Simulation summary

DFT-r2SCAN run on LaPd2Sn2 (space group P4/nmm) finished: ε′(633 nm) = -6.5, imaginary part of the dielectric constant at a wavelength of 633 nm = 14
DFT-r2SCAN run on MgAgAu4Al2 (space group R-3m) finished: ε′(633 nm) = -14, imaginary part of the dielectric constant at a wavelength of 633 nm = 21
DFT-r2SCAN run on BaNiAl4 (space group Cmcm) finished: ε′(633 nm) = -4.8, imaginary part of the dielectric constant at a wavelength of 633 nm = 23
r2SCAN+rVV10 run on PtAu2Bi6 (space group P-31m) finished: ε′(633 nm) = -16, imaginary part of the dielectric constant at a wavelength of 633 nm = 23
DFT-r2SCAN run on Hf2PdAu6 (space group C2/m) finished: ε′(633 nm) = 1.4, imaginary part of the dielectric constant at a wavelength of 633 nm = 19
DFT-r2SCAN run on Ag4Te (space group I4/m) finished: ε′(633 nm) = 4.6, imaginary part of the dielectric constant at a wavelength of 633 nm = 19
DFT-r2SCAN run on Sr2Pd4PtSb3 (space group P-4m2) finished: ε′(633 nm) = -6.5, imaginary part of the dielectric constant at a wavelength of 633 nm = 15
DFT-r2SCAN run on Y3Ir4Sn4 (space group Immm) finished: ε′(633 nm) = 1.9, imaginary part of the dielectric constant at a wavelength of 633 nm = 13
DFT-r2SCAN run on SrCaMg (space group I4mm) finished: ε′(633 nm) = -8.9, imaginary part of the dielectric constant at a wavelength of 633 nm = 5.5
DFT-r2SCAN run on MgRhSn (space group P4/nmm) finished: ε′(633 nm) = -0.32, imaginary part of the dielectric constant at a wavelength of 633 nm = 18
DFT-r2SCAN run on Sr2Pd3Al4Ge (space group P-4m2) finished: ε′(633 nm) = -14, imaginary part of the dielectric constant at a wavelength of 633 nm = 19
DFT-r2SCAN run on BaPdZnSn2 (space group I-4m2) finished: ε′(633 nm) = 6.0, imaginary part of the dielectric constant at a wavelength of 633 nm = 17
r2SCAN+rVV10 run on Rb3Ag2SnCl9 (space group P-3m1) finished: ε′(633 nm) = 3.5, imaginary part of the dielectric constant at a wavelength of 633 nm = 1.1
DFT-r2SCAN run on Mg4Pd5In (space group P4/mmm) finished: ε′(633 nm) = -8.9, imaginary part of the dielectric constant at a wavelength of 633 nm = 6.5
DFT-r2SCAN run on Nb3Ru2Au (space group P4/mmm) finished: ε′(633 nm) = 0.98, imaginary part of the dielectric constant at a wavelength of 633 nm = 31
DFT-r2SCAN run on BaPd2Ge3 (space group Cmcm) finished: ε′(633 nm) = -3.9, imaginary part of the dielectric constant at a wavelength of 633 nm = 13